orthorhombic YMnC$_{2}$ in Cmcm, AFM ↑↑↓↓ by HSE06 hybrid DFT => calculated band gap 0.00 eV
orthorhombic PtAg$_{3}$Cu$_{4}$ in Pmm2, under biaxial strain of +1.5% in the (100) plane by vdW-DF-C09 => calculated band gap 0.00 eV
orthorhombic Cu$_{2}$MgCl$_{4}$ in Fmm2 by PBEsol+D3(BJ) => calculated band gap 1.61 eV
triclinic AgCu$_{2}$MnSe$_{4}$ in P1 by HSE06 hybrid DFT => calculated band gap 0.00 eV
tetragonal YLu$_{2}$As$_{3}$ in I4/mmm by MS-B86bl => calculated band gap 0.00 eV
tetragonal CsRbHgTe in P4/nmm by DD-r2SCANH => calculated band gap 3.00 eV
chalcopyrite AgGaS$_{2}$, under biaxial strain of -1.6% in the (100) plane by evGW0@r2SCAN => calculated band gap 2.45 eV; vs observed: unstrained AgGaS2 (I-42d): band gap 2.56 eV
tetragonal CaIn$_{2}$Te$_{4}$ in I422, -4.5% (001) biaxial strain, out-of-plane dimension fixed by revTPSS => calculated band gap 0.73 eV